Simulation summary

DFT-r2SCAN predicts that an O vacancy with 2 F atoms added near the interface between SiO₂ and the polar faces of Al₀.₂₅Ga₀.₇₅N (a-SiO₂, 1.0 Å from interface 1 on metal-polar Al₀.₂₅Ga₀.₇₅N(0001)) (remark: one site in one model; includes a wider rearrangement of the stack; not checked against measurements) has an energy gained on binding 2 isolated fluorine atoms, Fermi level at the VBM of Al₀.₂₅Ga₀.₇₅N of 8.57 eV and an energy gained on binding 2 isolated fluorine atoms, Fermi level at mid-gap of Al₀.₂₅Ga₀.₇₅N of 11.47 eV.